Ru-99 Mossbauer data on Sr2Ru2Si2C [C2/m, No. 12] was studied in DFT (r2SCAN), where its ruthenium isomer shift referenced to metallic ruthenium equals -0.05 mm/s, its Ru quadrupole interaction eQV_zz equals -0.14 mm/s, its V_zz(Ru) equals -1.75 ×10²¹ V/m² and its EFG asymmetry parameter η at the Ru site equals 0.90.
Ru-99 Mossbauer data on Y4Ru2Ag [R-3m, No. 166] was studied in DFT (r2SCAN), where its ruthenium isomer shift referenced to metallic ruthenium equals 0.18 mm/s, its Ru quadrupole interaction eQV_zz equals 0.08 mm/s, its V_zz(Ru) equals 1.05 ×10²¹ V/m² and its EFG asymmetry parameter η at the Ru site equals 0.00.